## K2YHfS4 [P2/m]
r2SCAN results
free-carrier plasma energy without interband screening: 2.69 eV
minimum unscreened plasma energy over polarizations: 1.31 eV
energy of the lowest-lying plasmon: 1.52 eV
photon-energy span of the clear window above the plasmon: 1.83 eV
αs (opaque sample): 73 %
visible light transmittance of a 10 nm film: 90 %

## TaRu3Al2 [P4/mmm]
r2SCAN results
free-carrier plasma energy without interband screening: 4.93 eV
minimum unscreened plasma energy over polarizations: 4.63 eV
energy of the lowest-lying plasmon: 23.89 eV
αs (opaque sample): 50 %
visible light transmittance of a 10 nm film: 21 %
spectral width of the hyperbolic regime: 0.00 eV

## Sc3PtGa3Ge2 [P-62m]
r2SCAN results
free-carrier plasma energy without interband screening: 3.19 eV
minimum unscreened plasma energy over polarizations: 2.84 eV
energy of the lowest-lying plasmon: 15.64 eV
αs (opaque sample): 48 %
visible light transmittance of a 10 nm film: 18 %
spectral width of the hyperbolic regime: 0.00 eV

## Ta5Ga2Ge [I4/mcm]
r2SCAN results
free-carrier plasma energy without interband screening: 3.29 eV
minimum unscreened plasma energy over polarizations: 3.24 eV
energy of the lowest-lying plasmon: 20.27 eV
αs (opaque sample): 46 %
visible light transmittance of a 10 nm film: 25 %
spectral width of the hyperbolic regime: 0.00 eV

## Y2MgRh2 [C2/c]
r2SCAN results
free-carrier plasma energy without interband screening: 2.87 eV
minimum unscreened plasma energy over polarizations: 2.72 eV
energy of the lowest-lying plasmon: 12.11 eV
αs (opaque sample): 45 %
visible light transmittance of a 10 nm film: 26 %
spectral width of the hyperbolic regime: 0.00 eV

## Zr4AlC3 [P63/mmc]
r2SCAN results
free-carrier plasma energy without interband screening: 3.09 eV
minimum unscreened plasma energy over polarizations: 1.62 eV
energy of the lowest-lying plasmon: 16.71 eV
αs (opaque sample): 50 %
visible light transmittance of a 10 nm film: 28 %
spectral width of the hyperbolic regime: 0.00 eV

## Nb2VB2 [P4/mbm]
r2SCAN results
free-carrier plasma energy without interband screening: 4.22 eV
minimum unscreened plasma energy over polarizations: 3.92 eV
energy of the lowest-lying plasmon: 22.32 eV
αs (opaque sample): 43 %
visible light transmittance of a 10 nm film: 20 %
spectral width of the hyperbolic regime: 0.00 eV

## La2PdAg3Sn4 [P-4m2]
r2SCAN results
free-carrier plasma energy without interband screening: 4.37 eV
minimum unscreened plasma energy over polarizations: 3.33 eV
energy of the lowest-lying plasmon: 12.07 eV
LSPR quality factor −ε′/ε″ (λ = 633 nm): 0.18
αs (opaque sample): 41 %
visible light transmittance of a 10 nm film: 29 %

## PaCu4Al2 [I4/mmm]
r2SCAN results
free-carrier plasma energy without interband screening: 3.15 eV
minimum unscreened plasma energy over polarizations: 2.50 eV
energy of the lowest-lying plasmon: 15.33 eV
αs (opaque sample): 42 %
visible light transmittance of a 10 nm film: 18 %
spectral width of the hyperbolic regime: 0.00 eV

## LaYAlGe [Amm2]
r2SCAN results
free-carrier plasma energy without interband screening: 2.79 eV
minimum unscreened plasma energy over polarizations: 2.03 eV
energy of the lowest-lying plasmon: 13.02 eV
αs (opaque sample): 53 %
visible light transmittance of a 10 nm film: 29 %
spectral width of the hyperbolic regime: 0.00 eV

## MnRh3H4 [Pm-3m]
r2SCAN results
free-carrier plasma energy without interband screening: 4.54 eV
energy of the lowest-lying plasmon: 17.61 eV
αs (opaque sample): 42 %
visible light transmittance of a 10 nm film: 18 %
average interband dielectric loss factor ε″ over the 800–2500 nm band: 29

## HfPdCuAl [F-43m]
r2SCAN results
free-carrier plasma energy without interband screening: 4.25 eV
energy of the lowest-lying plasmon: 15.47 eV
onset of interband transitions: 0.42 eV
LSPR quality factor −ε′/ε″ (λ = 633 nm): 0.35
αs (opaque sample): 48 %
visible light transmittance of a 10 nm film: 39 %

## Sr3Sc2ZrAs6 [C2/m]
r2SCAN+rVV10 results
free-carrier plasma energy without interband screening: 3.11 eV
minimum unscreened plasma energy over polarizations: 2.48 eV
energy of the lowest-lying plasmon: 15.33 eV
αs (opaque sample): 61 %
visible light transmittance of a 10 nm film: 44 %
spectral width of the hyperbolic regime: 0.00 eV

## Nb6Zn6N [Fd-3m]
r2SCAN results
free-carrier plasma energy without interband screening: 2.28 eV
energy of the lowest-lying plasmon: 17.60 eV
αs (opaque sample): 41 %
visible light transmittance of a 10 nm film: 18 %
average interband dielectric loss factor ε″ over the 800–2500 nm band: 47

## SrPdAgSb2 [P4/nmm]
r2SCAN results
free-carrier plasma energy without interband screening: 3.67 eV
minimum unscreened plasma energy over polarizations: 2.59 eV
energy of the lowest-lying plasmon: 12.74 eV
LSPR quality factor −ε′/ε″ (λ = 633 nm): 0.29
αs (opaque sample): 47 %
visible light transmittance of a 10 nm film: 57 %

## Mg3Au2Al [Ibam]
r2SCAN results
free-carrier plasma energy without interband screening: 5.41 eV
minimum unscreened plasma energy over polarizations: 5.22 eV
energy of the lowest-lying plasmon: 9.89 eV
LSPR quality factor −ε′/ε″ (λ = 633 nm): 1.6
αs (opaque sample): 21 %
visible light transmittance of a 10 nm film: 29 %

## Sc4GeAs2P [P2/m]
r2SCAN results
free-carrier plasma energy without interband screening: 3.25 eV
minimum unscreened plasma energy over polarizations: 2.93 eV
energy of the lowest-lying plasmon: 17.16 eV
αs (opaque sample): 55 %
visible light transmittance of a 10 nm film: 39 %
spectral width of the hyperbolic regime: 0.00 eV

## NiPd4 [R-3m]
r2SCAN results
free-carrier plasma energy without interband screening: 6.26 eV
minimum unscreened plasma energy over polarizations: 4.91 eV
energy of the lowest-lying plasmon: 7.79 eV
LSPR quality factor −ε′/ε″ (λ = 633 nm): 0.76
αs (opaque sample): 27 %
visible light transmittance of a 10 nm film: 22 %

## YCo4Sn2Ge4 [I-42m]
r2SCAN results
free-carrier plasma energy without interband screening: 2.53 eV
minimum unscreened plasma energy over polarizations: 1.92 eV
energy of the lowest-lying plasmon: 17.22 eV
αs (opaque sample): 51 %
visible light transmittance of a 10 nm film: 17 %
spectral width of the hyperbolic regime: 0.00 eV

## ZrCo4Ni [F-43m]
r2SCAN results
free-carrier plasma energy without interband screening: 3.44 eV
energy of the lowest-lying plasmon: 10.13 eV
LSPR quality factor −ε′/ε″ (λ = 633 nm): 0.08
αs (opaque sample): 36 %
visible light transmittance of a 10 nm film: 19 %
average interband dielectric loss factor ε″ over the 800–2500 nm band: 56

## Ca3Pt8Cu [R3m]
r2SCAN results
free-carrier plasma energy without interband screening: 4.35 eV
LSPR quality factor −ε′/ε″ (λ = 633 nm): 0.42
αs (opaque sample): 36 %
visible light transmittance of a 10 nm film: 26 %
spectral width of the hyperbolic regime: 0.00 eV
average interband dielectric loss factor ε″ over the 800–2500 nm band: 42

## W2Mo9 [C2/m]
r2SCAN results
free-carrier plasma energy without interband screening: 7.85 eV
minimum unscreened plasma energy over polarizations: 7.70 eV
energy of the lowest-lying plasmon: 11.02 eV
αs (opaque sample): 34 %
visible light transmittance of a 10 nm film: 14 %
spectral width of the hyperbolic regime: 0.00 eV

## Rh2AuZn8 [C2/m]
r2SCAN results
free-carrier plasma energy without interband screening: 5.12 eV
minimum unscreened plasma energy over polarizations: 4.67 eV
energy of the lowest-lying plasmon: 14.44 eV
LSPR quality factor −ε′/ε″ (λ = 633 nm): 0.28
αs (opaque sample): 37 %
visible light transmittance of a 10 nm film: 27 %

## Sc4PdGa3 [Pmm2]
r2SCAN results
free-carrier plasma energy without interband screening: 3.02 eV
minimum unscreened plasma energy over polarizations: 1.76 eV
energy of the lowest-lying plasmon: 13.73 eV
LSPR quality factor −ε′/ε″ (λ = 633 nm): 0.28
αs (opaque sample): 43 %
visible light transmittance of a 10 nm film: 34 %

## LaAu3Al7 [R-3c]
r2SCAN results
free-carrier plasma energy without interband screening: 3.47 eV
minimum unscreened plasma energy over polarizations: 2.15 eV
energy of the lowest-lying plasmon: 14.74 eV
αs (opaque sample): 42 %
visible light transmittance of a 10 nm film: 15 %
spectral width of the hyperbolic regime: 0.00 eV

## La3Cu7Si4 [C2/m]
r2SCAN results
free-carrier plasma energy without interband screening: 2.68 eV
minimum unscreened plasma energy over polarizations: 1.97 eV
energy of the lowest-lying plasmon: 14.37 eV
αs (opaque sample): 45 %
visible light transmittance of a 10 nm film: 25 %
spectral width of the hyperbolic regime: 0.00 eV

## Ba2PtAu3Ge4 [P-4m2]
r2SCAN results
free-carrier plasma energy without interband screening: 4.69 eV
minimum unscreened plasma energy over polarizations: 2.75 eV
energy of the lowest-lying plasmon: 12.11 eV
LSPR quality factor −ε′/ε″ (λ = 633 nm): 0.10
αs (opaque sample): 40 %
visible light transmittance of a 10 nm film: 29 %

## Sr2Au2SbAs [P-6m2]
r2SCAN+rVV10 results
free-carrier plasma energy without interband screening: 1.51 eV
minimum unscreened plasma energy over polarizations: 0.33 eV
energy of the lowest-lying plasmon: 12.29 eV
αs (opaque sample): 58 %
visible light transmittance of a 10 nm film: 21 %
spectral width of the hyperbolic regime: 0.00 eV

## Ca2Ni7P4 [Pmn21]
r2SCAN results
free-carrier plasma energy without interband screening: 1.97 eV
minimum unscreened plasma energy over polarizations: 1.34 eV
LSPR quality factor −ε′/ε″ (λ = 633 nm): 0.19
αs (opaque sample): 45 %
visible light transmittance of a 10 nm film: 34 %
average interband dielectric loss factor ε″ over the 800–2500 nm band: 37

## Au8Ga2Ge [C2/m]
r2SCAN results
free-carrier plasma energy without interband screening: 5.49 eV
minimum unscreened plasma energy over polarizations: 4.88 eV
energy of the lowest-lying plasmon: 11.28 eV
LSPR quality factor −ε′/ε″ (λ = 633 nm): 0.99
αs (opaque sample): 24 %
visible light transmittance of a 10 nm film: 22 %

## La2ScPd4Sn3 [P-4m2]
r2SCAN results
free-carrier plasma energy without interband screening: 3.01 eV
minimum unscreened plasma energy over polarizations: 1.96 eV
energy of the lowest-lying plasmon: 12.58 eV
LSPR quality factor −ε′/ε″ (λ = 633 nm): 0.12
αs (opaque sample): 46 %
visible light transmittance of a 10 nm film: 36 %

## Sr4As3 [I-43d]
r2SCAN+rVV10 results
free-carrier plasma energy without interband screening: 1.67 eV
energy of the lowest-lying plasmon: 11.44 eV
αs (opaque sample): 72 %
visible light transmittance of a 10 nm film: 86 %
average interband dielectric loss factor ε″ over the 800–2500 nm band: 7.1